formula; space group; system; theory; remark; result
HfIrZn(130) slab; Cmcm; -; r2SCAN; -; surface energy 1.77 J/m2
B1 YN; -; -; r2SCAN; -; "calculated Kane energy of the transition across the least direct gap 3.36 eV; calculated height of the onset of absorption above the band gap 0.40 eV"
Ag2ZnSiTe4; I-4; -; a fit to the RPA's screening (on r²SCAN's bands); -; inverse range of the screening 1.17 Å⁻¹
ErFe₄B; P6/mmm; -; r²SCAN+DMFT at 600 K with a fixed double counting, paramagnetic, from the conductivity under 0.5 eV; -; plasma energy of the conductivity under 0.5 eV by DMFT 4.35 eV
OsSbSe; P21/c; (11-1) surface; r²SCAN+rVV10; -; surface energy 1.50 J/m2
PrRe₄Si₂; Cmmm; -; r2SCAN; 4f moments left out; net moment 0.00 μB/atom
MgRhBi; Cmcm; -; r²SCAN+rVV10; -; "density 9.63 g/cm³; energy above competing phases 81 meV/atom; cohesive energy 3.69 eV/atom; states at Fermi level 0.42 per eV per atom"
FeCo5; Cmmm; -; r2SCAN; -; "width of the hyperbolic range of photon energy 0.00 eV; chroma C* 6; lightness L* 83; redness a* -2; yellowness b* 6; least plasma energy over polarisations 6.83 eV"
Cu₂CdGeSeS₃(010) slab; Cm; -; r2SCAN; -; surface energy 0.60 J/m2
AgMg₂InS₄; Pmn2₁; temperature: 300; r²SCAN+rVV10; -; lattice thermal conductivity along c at 300 K by the Boltzmann equation in r2SCAN 2.16 W/(m K)
SrTiTeO₆; P312; -; HSE06; -; net moment 0.00 μB/atom
GdTb(PO₄)₂; I4̄m2; -; HSE06; 4f levels left out; "calculated least direct gap 7.82 eV; calculated band gap with spin-orbit coupling 7.46 eV"
Al₅As₃Se₃; Cm; -; r2SCAN; -; energy of formation -0.78 eV/atom
jacobsite (MnFe₂O₄); -; -; Boltzmann equation in the hybrid HSE06; without scattering by spins; "ratio of the best direction's lattice thermal conductivity to the worst's at 300 K by the Boltzmann equation in HSE06 1.00; lattice thermal conductivity in its worst direction at 300 K by the Boltzmann equation in HSE06 14.88 W/(m K); mean lattice thermal conductivity in HSE06 at 300 K 14.88 W/(m K)"
BiSc₄Te₃; I4/mmm; -; r²SCAN+rVV10, from the optical spectrum; -; plasma energy of the free electrons 4.17 eV
Sr₃Sn₂O₇; Cmcm; -; r²SCANh; -; net moment 0.00 μB/atom